First-principles data

crystal	space group	system	observed	functional	remark	electron affinity (EA) [eV]
AlAs	-	(110) film, about 8 Å thick	-	DFT-PBEsol	-	4.35
Sb<sub>2</sub>Se<sub>2</sub>Te	R3m, no. 160	two-dimensional structure, 1 layer	-	PBE+D3(BJ)	doubtful	4.16
Al<sub>8</sub>Te<sub>4</sub>SeS<sub>3</sub>	-	neutral Se<sub>Te</sub> center (site 1 of 2) in a sheet, 32-atom cell	-	MS2	-	3.80
ZnO	-	(10-10) slab, about 11 Å thick, with Mg for the outermost Zn	-	WC	-	3.78
corundum-type In2O3	R-3c	(0001) surface, 4.9 Å film	In2O3 (Ia-3): electron affinity = 4.5 eV	DFT-PBE	-	4.45
CuPt-ordered Ga<sub>2</sub>PAs	-	(11-20)-oriented surface, 4.0 Å film	-	PBE+D3	-	3.71
InS	R3m, no. 160	two-dimensional structure, 2 layers	-	HSE06@PBE	-	4.48
SnHf<sub>2</sub>S<sub>6</sub>	-	two-dimensional structure	-	RPBE	-	5.28
NiP2O6	P-31m	(11-20) surface, 6.7 Å film	-	DFT (r2SCAN)	not the ground state	5.43
rock salt CsCl	-	(110)-oriented surface, 12.2 Å film	-	hybrid DFT (HSE06)	-	1.07
Si3As3N	P63/m	(0001) surface, 5.7 Å film	-	DFT-PBEsol	-	4.36
RbBH<sub>4</sub>	-	(001) slab, about 10 Å thick (on the ordered crystal's own axes), with Cl for the outermost H	-	revPBE	-	2.54
Ga3InN4	Cm	(010) surface, 8.3 Å film	-	DFT (r2SCAN)	-	4.42
ZnCdMgO<sub>3</sub>	Imm2, no. 44	(100)-oriented surface, 10.0 Å film	-	DFT-PBEsol	-	4.63
galena (PbS)	Fm-3m	(001) surface, 9.0 Å film	PbS (Fm-3m): electron affinity = 4.6 eV (300 K)	DFT-PBEsol	-	3.56
CdGeN<sub>2</sub>	P3m1, no. 156	(11-20)-oriented surface, 9.8 Å film	-	DFT-PBEsol	-	4.91